At the scalar-relativistic LDA level, a neutral P atom interacting with a neutral Ga atom in vacuum (zero of energy at infinitely separated atoms, lowest electronic state obtained) (remark: not checked against measurements) shows a pair potential V(r) at r = 1.8 Å of -1.488 eV and a pair potential V(r) at r = 2 Å of -2.519 eV.
According to GGA-PBEsol, oxygen interstitial impurity at the Σ75 asymmetric boundary in bcc molybdenum ((3 -4 0)/(2 -11 10), 52.2° misorientation) (position 119 in the MLIP stability order of 142 sites (most stable = 1), coverage of 0.67 solute atoms per nm²) (remark: not checked against measurements) has a segregation energy, E_seg = E(segregated) − E(most stable site in bulk Mo) of -0.87 eV.
At the r²SCAN level, an O atom (bonded to 1 In, 1 Ga and 2 Zn; 3.21 Å from the defect) at interstitial H (charge +1; as a hydroxyl; nearest metals Ga at 2.3 Å, Zn at 2.6 Å, Zn at 2.7 Å, Ga at 2.9 Å and In at 3.1 Å) in amorphous InGaZnO4 with a low mass density of 5.53 g cm⁻³ (remark: not checked against measurements; a learned potential made the glass; without the cell's charged background, about 0.2 eV higher per unit of positive charge; with the core hole its sign may differ) shows an O 1s binding energy shift in the initial-state approximation, relative to the O mean in the pristine film of 0.37 eV and an initial-state O 1s core-level shift (CLS) from the same atom's binding energy in the pristine structure of 0.17 eV.
At the transition-state theory on ωB97M-V//r2SCAN+rVV10 level, the reaction Hacac → acac* + H* (by O-H scission; Hacac = acetylacetone (enol)) on a-Ta2O5 (4.7 OH/nm²) (cell footprint 1.27 nm², gas pressure set to 10 Pa) (remark: r2SCAN+rVV10 missed its lab check on sticking probabilities; one patch of a glass that a learned potential made; the product can fall back, so it assumes a further step that takes 1 s; the product is barely a minimum; the slab has a lower form; with estimated vibrations) shows a log10 of the site-normalised net rate (s⁻¹) at 150 °C, parallel reactions not considered of -3.1, a log10 of the site-normalised net rate (s⁻¹) at 250 °C, parallel reactions not considered of -4.3, a log10 of the site-normalised net rate (s⁻¹) at 350 °C, parallel reactions not considered of -6.0 and a log10 of the site-normalised net rate (s⁻¹) at 450 °C, parallel reactions not considered of -7.3.
At the r²SCAN level, the zinc interstitial (Zn_i) in silicon (Si) (total magnetic moment 0 μB for q = +2 and 1 μB for q = +1) shows a generalized coordinate change ΔQ, charge states +2/+1 of 0.28 amu^½ Å and a largest atomic displacement between the +2 and +1 charge states of 0.01 Å.
According to r2SCAN-D4//ωB97X-D3(BJ), the gas-phase dissociative ionization e⁻ + Hf(EtCp)(NMe2)3 → Hf(NMe2)3⁺ + EtCp + 2 e⁻ (remark: not checked against measurements) has a thermochemical threshold at 0 K of 9.30 eV.
According to HSE, Re on Ga's site in wurtzite GaN (P63mc) (in its lowest form at each charge) (remark: not checked against measurements) has a lowest principal value of the defect elastic dipole, q = +2, Fermi energy at the valence-band maximum (expansion positive) of 2.1 eV, a middle of the three eigenvalues of the elastic dipole P, charge state q = +2, Fermi level pinned at the VBM, P > 0 for expansion of 9.4 eV and a maximum principal elastic dipole, charge +2, E_F − E_VBM = 0 (positive for expansion) of 9.4 eV.
According to ωB97X-D3(BJ), gaseous HfHF2⁺ (singlet, cation of: difluorohydridohafnium) has a ZPE of 0.279 eV.
According to transition-state theory on r2SCAN+rVV10, the reaction Si-H* + WF6 → Si-WF5* + HF (ligand exchange on a hydrogen-ended surface) on Si0.5Ge0.5(100)-(2×1):H surface (one H per dimer atom) (1.22 nm² slab cell) (remark: not checked against measurements; a higher saddle may lie on the way; one random arrangement of the alloy) has a base-10 logarithm of the rate constant (s⁻¹) at 300 °C, with the adsorbed state as the initial state of -2.8 and a base-10 logarithm of the rate constant (s⁻¹) at 400 °C, with the adsorbed state as the initial state of -0.6.
According to r²SCAN, C at the Σ7 (321)[-111] symmetric tilt grain boundary in fcc Cu (interstitial, 1.05 solute atoms per nm²) has a minimum C-Cu distance of 1.99 Å, a q_Bader(C solute) of -1.01 e and a solute-induced expansion normal to the boundary (relative to the clean boundary) of 0.02 Å.
According to HSE06 + Boltzmann transport with a constant mean free path, half-Heusler MgPtSb (F-43m) (r2SCAN structure) (remark: the same calculation in r2SCAN missed its lab check) has a low-field Hall coefficient R_0 at T = 295 K of 2.43 ×10⁻¹⁰ m³/C.
At the r²SCAN level, an O atom (bonded to 1 In and 2 Ga at 1.82 to 2.20 Å) in amorphous indium gallium zinc oxide with an atomic ratio of In:Ga:Zn = 4:2:3 (pristine, quenched model 3) (remark: such values missed their lab check; a learned potential made the glass) shows a ¹⁷O quadrupolar coupling constant C_Q of 5.08 MHz and a quadrupole asymmetry parameter η of 0.16.
According to HSE, interstitial H near the interface of pseudomorphic Si0.75Ge0.25 on Si(001) (4.1 Å into the Si from interface 1, bonded to 2 Si at charge +1, bonded to 1 Si at charge -1) (remark: one site in one model) has a spin-only total magnetic moment of the supercell, charge state 0 of 1 μ_B, a distance from the H atom to its nearest bonded neighbor, Si, in the 0 charge state of 1.627 Å, a Q(H) from IAO analysis, charge state 0 of -0.11 e and a largest Hirshfeld atomic magnetic moment, on Si, in charge state 0 of 0.17 μ_B.
At the PBEsol ΔSCF on HSE06 geometries level, the mean line of the regular Si atoms inside the amorphous SiO2 on the channel's lower face in a stack of HfO2/SiO2 gate stack on Si(001) (remark: one small model of the interface; the frozen core made Si's shifts 12% too large in test molecules; includes this model's interface dipole) shows a Si 2p core-level shift with respect to the mean binding energy in the silicon interior of 3.61 eV.
According to LAK on r2SCAN geometries, an O atom (bonded to 1 In and 3 Zn; 3.64 Å from the defect) at an O vacancy (charge +2; the missing O was bonded to 1 Ga and 3 Zn; nearest metals Zn at 2.1 Å, Ga at 2.3 Å, Zn at 2.5 Å, Zn at 2.6 Å and Zn at 3.1 Å) in amorphous indium gallium zinc oxide with an atomic ratio of In:Ga:Zn = 1:3:6 (remark: such values missed their lab check; a learned potential made the glass; includes a lasting rearrangement of the glass) has a ¹⁷O quadrupolar coupling constant C_Q of -2.34 MHz.
At the r²SCAN level, orthorhombic LuRuB4 (Pbam, no. 55) (structure optimized with r2SCAN, axes chosen so that b > a > c) shows an a-axis ρ₀λ figure of merit in the constant-mean-free-path approximation of 26.4 ×10⁻¹⁶ Ω m², a ρλ along the b axis at constant λ of 29.1 ×10⁻¹⁶ Ω m², a ρ₀λ product along c (constant mean free path approximation) of 34.0 ×10⁻¹⁶ Ω m² and a ρλ product (constant mean free path, from the direction-averaged conductivity) of 29.5 ×10⁻¹⁶ Ω m².